DFT results

Within scalar-relativistic r2SCAN, an isolated pair of neutral Ti and Ge atoms (lowest electronic state found, positive if the Ge end is positive) is found to have a dipole moment (0.25 Å apart) of -1.09 D, a dipole moment (0.3 Å apart) of -2.08 D, a dipole moment (0.35 Å apart) of -2.56 D, a dipole moment (0.4 Å apart) of -3.98 D, a dipole moment (0.45 Å apart) of -4.14 D and a dipole moment (0.5 Å apart) of -3.29 D.
Within rev-vdW-DF2, gaseous Gd(C12H22NO2)3 (C12H22NO2 has SMILES CCC(C=C([O-])C(C)(C)C)=NCCOC) (from the crystal with space group P-1, 2 formula units per primitive cell, hypothetical packing copied from the Nd analogue) is found to have a dipole moment of 2.16 D, a mean Gd-O bond length of 2.445 Å and a mean Gd-N bond length of 2.519 Å.
Within ωB97M-V without VV10//ωB97X-D3(BJ), gaseous In(EtCp)Me (name: (ethylcyclopentadienyl)(methyl)indium) is found to have a dipole moment of 0.87 D.
gaseous Al(C2H5)2(hfac) (hfac: hexafluoroacetylacetonate) was studied in PBE0-D3(BJ), where its dipole moment equals 0.87 D, its HOMO energy equals -6.94 eV, its calculated HOMO-LUMO gap equals 3.54 eV, its zero-point energy equals 519.4 kJ/mol and its standard entropy at 298 K equals 604 J/(mol K).
gaseous SrMe2 (name: dimethylstrontium) was studied in ωB97M-V without VV10//ωB97X-D3(BJ), where its dipole moment equals 6.32 D.
Within scalar-relativistic r2SCAN, an isolated neutral H–Zn atom pair (lowest electronic state found, positive when Zn carries the partial positive charge) is found to have a dipole moment (1.2 Å apart) of -0.27 D, a dipole moment (1.3 Å apart) of -0.09 D and a dipole moment (1.4 Å apart) of 0.10 D.
Within ωB97M-V without VV10//ωB97X-D3(BJ), gaseous MoH(CO)4 (name: tetracarbonylhydridomolybdenum) is found to have a dipole moment of 2.43 D.
Within scalar-relativistic r2SCAN, an isolated neutral Ag–Cs atom pair (lowest electronic state found, positive when Cs carries the partial positive charge) is found to have a dipole moment (0.8 Å apart) of 0.12 D, a dipole moment (0.9 Å apart) of -1.09 D, a dipole moment (1 Å apart) of 2.23 D, a dipole moment (1.1 Å apart) of 3.91 D, a dipole moment (1.2 Å apart) of 4.85 D and a dipole moment (1.3 Å apart) of 5.42 D.
Within ωB97M-V without VV10//ωB97X-D3(BJ), gaseous Mo(NtBu)2H (name: bis(tert-butylimido)hydridomolybdenum) is found to have a dipole moment of 1.40 D.
gaseous Ge(OAc)2 (name: bis(acetato)germanium) was studied in ωB97M-V without VV10//ωB97X-D3(BJ), where its dipole moment equals 1.62 D.
gaseous Al(vinyl)2 (name: divinylaluminium) was studied in ωB97M-V without VV10//ωB97X-D3(BJ), where its dipole moment equals 0.20 D.
Within scalar-relativistic r2SCAN, an isolated neutral P–Lu atom pair (lowest electronic state found, positive when Lu carries the partial positive charge) is found to have a dipole moment (0.25 Å apart) of 2.39 D, a dipole moment (0.3 Å apart) of 0.95 D, a dipole moment (0.35 Å apart) of -0.22 D, a dipole moment (0.4 Å apart) of 2.05 D, a dipole moment (0.45 Å apart) of 0.02 D and a dipole moment (0.5 Å apart) of 1.69 D.